First-principles data

| Crystal | System | Functional | Remark | Result |
|---|---|---|---|---|
| isolated system of one neutral silicon atom and one neutral scandium atom | lowest electronic state found, head-on collision, by centre-of-mass energy | scalar-relativistic CCSD(T) | not checked against measurements | distance of closest approach (at 1 eV) 1.827 Å; distance of closest approach (at 3 eV) 1.691 Å; distance of closest approach (at 10 eV) 1.453 Å; distance of closest approach (at 30 eV) 1.204 Å; distance of closest approach (at 100 eV) 0.939 Å; distance of closest approach (at 300 eV) 0.668 Å |
| Al(dmap)(CH3) adsorbed on Al-terminated θ-CuAl2(001) | dmap: 1-dimethylamino-2-propoxide | rev-vdW-DF2 | - | net Bader charge on the adsorbate -0.44 e; work function change on adsorption (one adsorbate per 1.46 nm²) -1.16 eV; highest harmonic wavenumber of the adsorbate 3051 cm-1 |
| amorphous In-Zn oxide (In:Zn = 2:1) | O atom (bonded to 1 In and 3 Zn; 2.95 Å from the defect) at an O vacancy (charge 0; the missing O was bonded to 2 In and 2 Zn; nearest metals In at 1.7 Å, Zn at 2.2 Å, In at 2.4 Å, Zn at 2.6 Å and Zn at 3.3 Å) | LAK on r²SCAN geometries | such values missed their lab check; a learned potential made the glass; the sign means little, as η is near 1 | quadrupole coupling C_Q of ¹⁷O 0.76 MHz |
| diffusion of the Si self-interstitial along the coincidence interface of tetragonal MoSi2(110) with N-terminated wurtzite AlN(000-1) | matched at 4:9 surface cells, rotated by 0.1°, AlN strained by -2.8% and -3.1% | r²SCAN | this method missed its lab check; an idealized interface | segregation energy from the same defect in bulk MoSi2 (negative if bound) -5.61 eV |